Simulation summary

PtClBr, ultrathin sheet, two monolayers in the same orientation, bromine above chlorine by DFT (LDA) (remark: doubtful) → WF 5.5 eV
NbS2 (niobium disulfide), ultrathin sheet, bilayer, parallel stacking, S above a hollow site by PBE+D3(BJ) → WF 6.1 eV
TaS2 (tantalum disulfide), ultrathin sheet, bilayer, one layer rotated by 180°, S directly above Ta by PBE+D3(BJ) → WF 5.9 eV
NbSSe, ultrathin sheet, bilayer, parallel stacking, Se above a hollow site by DFT (LDA) (remark: doubtful) → WF 6.0 eV
HfSeTe, ultrathin sheet by DFT (LDA) → WF 5.1 eV
C (carbon), ultrathin sheet by DFT-PBE → WF 4.3 eV